DFT results

Task: estimate the r2SCAN with the gap of HSE06, with independent particles result for trigonal BiGaTeO₆ (#163).
Answer: k (film, λ = 365 nm) 0.00 and Re(ñ) of the film at 365 nm 2.29

Task: estimate the r2SCAN, with independent particles result for Ca2Rh3P (R-3m).
Answer: k (film, λ = 365 nm) 2.21 and Re(ñ) of the film at 365 nm 1.74